First-principles data

Ti2NiIr2CuAl2 (P-4m2)
functional: r²SCAN
mean Bader charge (Ti): 1.51 e
mean Bader charge (Ni): -0.61 e
mean Bader charge (Ir): -2.85 e
mean Bader charge (Cu): -0.53 e
mean Bader charge (Al): 1.92 e

CaNi₂As₂ (#139)
functional: r²SCAN
mean Bader charge (Ca): 1.41 e
mean Bader charge (Ni): -0.05 e
mean Bader charge (As): -0.65 e

CrCoP (#62)
functional: r²SCAN
mean Bader charge (Cr): 0.98 e
mean Bader charge (Co): -0.06 e
mean Bader charge (P): -0.92 e

Sc₂ZrCu₃ (#65)
functional: r²SCAN
mean Bader charge (Sc): 1.49 e
mean Bader charge (Zr): 1.28 e
mean Bader charge (Cu): -1.42 e

BaPdO(AsO₄) (#15)
functional: r²SCAN
mean Bader charge (Ba): 1.68 e
mean Bader charge (Pd): 1.26 e
mean Bader charge (As): 2.76 e
mean Bader charge (O): -1.14 e

UFe₄Al₈ (#139)
functional: r²SCAN
mean Bader charge (U): 1.16 e
mean Bader charge (Fe): -1.69 e
mean Bader charge (Al): 0.70 e

Ca₂MgPd₃Al₄ (#115)
functional: r²SCAN
mean Bader charge (Ca): 1.39 e
mean Bader charge (Mg): 1.46 e
mean Bader charge (Pd): -2.53 e
mean Bader charge (Al): 0.84 e

MgRh₅Zn₆ (#71)
functional: r²SCAN
mean Bader charge (Mg): 1.60 e
mean Bader charge (Rh): -0.66 e
mean Bader charge (Zn): 0.28 e

Th₂Hg₃Sn₃ (#47)
functional: r²SCAN
mean Bader charge (Th): 1.62 e
mean Bader charge (Hg): -0.60 e
mean Bader charge (Sn): -0.48 e

D0c Pt₃Al
functional: r²SCAN
mean Bader charge (Pt): -0.74 e
mean Bader charge (Al): 2.21 e

BiCu2F8 (I222)
functional: r2SCAN+U
mean Bader charge (Bi): 2.57 e
mean Bader charge (Cu): 1.45 e
mean Bader charge (F): -0.68 e

Ca₂Co₅Ge₄ (#69)
functional: r²SCAN
mean Bader charge (Ca): 1.41 e
mean Bader charge (Co): -0.30 e
mean Bader charge (Ge): -0.33 e